CaAu4P2 (R-3m) by PET-MAD-S 1.6 (machine-learned potential) (remark: without LO-TO splitting) -> highest optical phonon frequency at Γ 224 cm⁻¹
Sr5Bi2OTe (P4/mmm) by hybrid DFT (HSE06) -> calculated minimum direct band gap 1.401 eV, GH 24.87 GPa, Hill-averaged Young's modulus 61.39 GPa, c11 78.48 GPa, c12 20.45 GPa, c13 19.34 GPa
PdCuNa2K2S4 (Cm) by MACE-MPA-0 (machine-learned potential) -> V/N 22.9 A^3/atom
BaCu2P2 (P4/nmm) by DFT (r2SCAN) -> mass density 5.939 g/cm3, mean nearest-neighbour (NN) spacing 2.602 angstrom, length of lattice vector a 4.290 angstrom, c 9.917 angstrom, average distance from the P site to the atoms in its nearest-neighbour shell 2.461 angstrom
TiCo6Ge5 (Cmmm) by DFT (PBEsol) -> N(E) within ~0.4 eV of EF 0.770 states/eV per atom, spin polarization near the Fermi level -28.23 %, maximum local spin moment 0.683 μ_B
PtZnY2O6 (C2/m) by TASK (remark: doubtful) -> conduction-band effective mass 1.89 m_0
ordered MgSe0.8Te0.2 (R3m) by DFT (r2SCAN) -> V/N 27.6 A^3/atom
CrMoAs2 (Pmc21), at 12 GPa by DFT (PBEsol) -> V/N 13.9 A^3/atom